Simulation summary

Q: What does the study of a defect (r2SCAN+rVV10, against HSE06's band edges, with one trapped carrier's self-interaction removed) give for Zn on In's site in InOF (Pmmn)?
A: The dopant's formation energy in mid-gap is 1.46 eV.

Task: estimate the the study of a defect (r2SCAN, against HSE06's band edges) result for germanium replacing arsenic in BiAsO3 (Pna21).
Answer: dopant's formation energy in mid-gap 1.78 eV

Q: What does the study of a defect (r2SCAN, against HSE06's band edges, with one trapped carrier's self-interaction removed) give for lithium replacing magnesium in CuMgAsO4 (Cmcm)?
A: The dopant's formation energy in mid-gap is -0.44 eV.

Q: What does the study of a defect (r2SCAN, against HSE06's band edges, with one trapped carrier's self-interaction removed) give for Li on Be's site in NaAgBeGeO4 (Pc)?
A: The dopant's formation energy in mid-gap is 0.47 eV.

Q: What does the study of a defect (r2SCAN, against HSE06's band edges) give for calcium replacing yttrium in Y3NbO7 (C2221)?
A: The dopant's formation energy in mid-gap is 0.12 eV.

Task: estimate the the study of a defect (r2SCAN+rVV10, against HSE06's band edges) result for gallium replacing germanium in ZnGe2I6 (P-3m1).
Answer: dopant's formation energy in mid-gap 0.79 eV

Q: What does the study of a defect (r2SCAN, against HSE06's band edges, with one trapped carrier's self-interaction removed) give for beryllium replacing aluminum in ordered NaAgGa0.25Al1.75O4 (P1)?
A: The dopant's formation energy in mid-gap is 1.44 eV.

Task: estimate the the study of a defect (r2SCAN, against HSE06's band edges, with one trapped carrier's self-interaction removed) result for germanium replacing arsenic in CsAlAs2Se5 (P1).
Answer: dopant's formation energy in mid-gap 0.80 eV

Task: estimate the the study of a defect (r2SCAN, against HSE06's band edges) result for sodium replacing cadmium in PbCd3Si2O9 (P21/c).
Answer: dopant's formation energy in mid-gap 0.83 eV

Task: estimate the the study of a defect (r2SCAN, against HSE06's band edges, with one trapped carrier's self-interaction removed) result for lithium replacing magnesium in Mg3B2N4 (I213).
Answer: dopant's formation energy in mid-gap 1.94 eV

Task: estimate the the study of a defect (r2SCAN, against HSE06's band edges, with one trapped carrier's self-interaction removed) result for germanium replacing arsenic in KAlAs2S5 (P1).
Answer: dopant's formation energy in mid-gap 1.09 eV

Task: estimate the the study of a defect (r2SCAN, against HSE06's band edges, with one trapped carrier's self-interaction removed) result for beryllium replacing aluminum in ZnAlON (P41).
Answer: dopant's formation energy in mid-gap 1.77 eV